Computed values

RhPt12Sn3 (space group P4/mmm), 119Sn Mössbauer spectrum / DFT (r2SCAN) / ⟨δ⟩ relative to CaSnO3 or SnO2 1.35 mm/s
orthorhombic SrCaSn2 (space group Pmc21), tin-119 Mössbauer spectra / DFT (r2SCAN) / ⟨δ⟩ relative to CaSnO3 or SnO2 1.97 mm/s
tetragonal Sn3AsTe2 (space group I4/mmm), tin-119 Mössbauer spectra / r2SCAN+rVV10 / ⟨δ⟩ relative to CaSnO3 or SnO2 3.11 mm/s
monoclinic La5Al2Sn5 (space group C2/m), tin-119 Mössbauer spectra / DFT (r2SCAN) / ⟨δ⟩ relative to CaSnO3 or SnO2 1.96 mm/s
monoclinic Co3Sn5Ge (space group C2/m), tin-119 Mössbauer spectra / DFT (r2SCAN) / ⟨δ⟩ relative to CaSnO3 or SnO2 2.24 mm/s
Ba4Sn3O10 (space group Cmce), 119Sn Mössbauer spectrum / DFT (r2SCAN) / ⟨δ⟩ relative to CaSnO3 or SnO2 0.28 mm/s
tetragonal La2MgPd3Sn4 (space group P-4m2), tin-119 Mössbauer spectra / DFT (r2SCAN) / ⟨δ⟩ relative to CaSnO3 or SnO2 1.77 mm/s
monoclinic Sn4SBr6 (space group C2/m), tin-119 Mössbauer spectra / r2SCAN+rVV10 / ⟨δ⟩ relative to CaSnO3 or SnO2 3.94 mm/s
Sn4Sb2AsSe (space group Fmm2), 119Sn Mössbauer spectrum / r2SCAN+rVV10 / ⟨δ⟩ relative to CaSnO3 or SnO2 2.72 mm/s
tetragonal ThNi2Sn2 (space group P4/nmm), tin-119 Mössbauer spectra / DFT (r2SCAN) / ⟨δ⟩ relative to CaSnO3 or SnO2 1.61 mm/s
tetragonal Li2Sn5 (space group P4/mbm), tin-119 Mössbauer spectra / DFT (r2SCAN) / ⟨δ⟩ relative to CaSnO3 or SnO2 2.40 mm/s
orthorhombic Yb3CoSn6 (space group Cmcm), tin-119 Mössbauer spectra / DFT (r2SCAN) / ⟨δ⟩ relative to CaSnO3 or SnO2 2.11 mm/s